DFT results

| Formula | Symmetry | Case | Theory | Remark | Result |
|---|---|---|---|---|---|
| HfSiO4 | I41/amd | vacancy of Si, charge +1, spin 3/2, about Cs symmetry, nucleus: Si with 5 O at 1.65 to 1.78 Å, part of the defect, 3.28 Å from the atom with the most spin | r2SCAN on HSE06 geometries | this charge is never the stable one; a lower, rearranged state exists; the state is in doubt; the ground state is unsure | integrated spin magnetization in the atom's Voronoi volume -0.016 electrons |
| diamond cubic silicon | - | Zr_i defect, charge +1, spin 3/2, about Td symmetry, nucleus: Zr with 10 Si at 2.52 to 2.81 Å, part of the defect and with the most spin | r2SCAN on HSE06 geometries | - | integrated spin magnetization in the atom's Voronoi volume 0.830 electrons |
| zinc-blende SiGe | F-43m, no. 216 | V_Si–V_Ge complex, an ordered alloy, charge -3, spin 1/2, about C1 symmetry, nucleus: Si with 3 Ge at 2.41 to 2.51 Å, 4.28 Å from the atom with the most spin | r2SCAN on HSE06 geometries | sensitive to the k-mesh | integrated spin magnetization in the atom's Voronoi volume 0.056 electrons |
| diamond-cubic Ge | Fd-3m | N on Ge's site, at the measured lattice, charge 0, spin 1/2, about C3v symmetry, nucleus: Ge with 4 Ge at 2.44 to 2.49 Å, 2.49 Å from the atom with the most spin, mean of 6 alike | HSE06 | probably depends on the cell's size; sensitive to the k-mesh | integrated spin magnetization in the atom's Voronoi volume 0.019 electrons; integrated s spin density inside the atomic PAW sphere 0.002 electrons; p contribution to the site's PAW-sphere spin magnetisation 0.004 electrons; d contribution to the site's PAW-sphere spin magnetisation 0.001 electrons |
| 4H-silicon carbide | P63mc, no. 186 | V_C–V_C complex, 4H polytype, charge +1, spin 1/2, on the hexagonal site of C and the quasi-cubic site of C, about Cs symmetry, nucleus: Si with 4 C at 1.88 to 1.92 Å, 3.09 Å from the atom with the most spin, mean of 2 alike | r2SCAN on HSE06 geometries | - | integrated spin magnetization in the atom's Voronoi volume 0.005 electrons |
| monoclinic hafnium oxide | P21/c, no. 14 | H_i–Sn_Hf complex, charge 0, spin 1/2, about C1 symmetry, nucleus: Sn with 6 O at 2.05 to 2.34 Å, part of the defect and with the most spin | DD-PBE0 on HSE06 geometries | this charge is never the stable one | integrated spin magnetization in the atom's Voronoi volume 0.410 electrons |
| beta-silicon nitride | P63/m, no. 176 | Ga_Si defect, charge 0, spin 1/2, about Cs symmetry, nucleus: Si with 4 N at 1.72 to 1.77 Å, 1.77 Å from the atom with the most spin, mean of 2 alike | PBEsol on HSE06 geometries | - | integrated spin magnetization in the atom's Voronoi volume 0.002 electrons |
| sinoite (disilicon dinitride oxide) | - | Cu_Si defect, charge +1, spin 2, about C1 symmetry, nucleus: Si with 1 O at 1.61 Å and 3 N at 1.71 to 1.74 Å, 3.15 Å from the atom with the most spin, mean of 2 alike | DD-PBE0 on HSE06 geometries | - | integrated spin magnetization in the atom's Voronoi volume 0.002 electrons |
| zinc-blende gallium phosphide | F-43m, no. 216 | V_P defect, charge -2, spin 1/2, about C2 symmetry, nucleus: P with 4 Ga at 2.35 to 2.56 Å, 2.56 Å from the atom with the most spin, mean of 2 alike | HSE06 | this charge is never the stable one | integrated spin magnetization in the atom's Voronoi volume 0.055 electrons; integrated s spin density inside the atomic PAW sphere 0.012 electrons; p contribution to the site's PAW-sphere spin magnetisation 0.018 electrons; d contribution to the site's PAW-sphere spin magnetisation 0.003 electrons |
| alpha-quartz SiO2 | P3221 | vacancy of Si next to interstitial H, charge 0, spin 1/2, about C1 symmetry, nucleus: Si with 4 O at 1.61 to 1.62 Å, 3.11 Å from the atom with the most spin | DD-PBE0 on HSE06 geometries | - | integrated spin magnetization in the atom's Voronoi volume 0.000 electrons |
| monoclinic zirconia | - | V_O–F_O complex, charge 0, spin 1/2, on the O site with 4 Zr at a mean 2.21 Å and the O site with 3 Zr at a mean 2.09 Å, about C1 symmetry, nucleus: Zr with 6 O at 2.06 to 2.26 Å, 3.34 Å from the atom with the most spin | PBEsol on HSE06 geometries | - | integrated spin magnetization in the atom's Voronoi volume 0.064 electrons |
| wurtzite gallium nitride | - | Co_Ga defect, charge 0, spin 2, about Cs symmetry, nucleus: Co with 4 N at 1.94 to 1.96 Å, part of the defect and with the most spin | r2SCAN on HSE06 geometries | - | integrated spin magnetization in the atom's Voronoi volume 2.891 electrons |